First-principles data

According to HSE, Sb on Si's site next to Zn on Si's site in diamond cubic Si in Fd-3m (charge 0, spin 1/2, about Cs symmetry, nucleus: Si with 3 Si at 2.33 to 2.36 Å and 1 Zn at 2.40 Å, with the most spin, mean of 2 alike) (remark: probably depends on the cell's size) has a net spin on the atom (in its Voronoi cell) of 0.166 electrons, a net s spin on the atom (in its PAW sphere) of 0.008 electrons, a net p spin on the atom (in its PAW sphere) of 0.070 electrons and a net d spin on the atom (in its PAW sphere) of 0.002 electrons.